Computed values

formula & symmetry & method & refractive index at 589 nm in a direction 27° from the a axis & n(589 nm) at 59° from c & real part of the refractive index for E ∥ b at 589 nm \\
\hline
Cu2CoF6 & C2/m & r2SCAN+U shifted to the HSE06 gap & 1.50 & 1.61 & 1.72 \\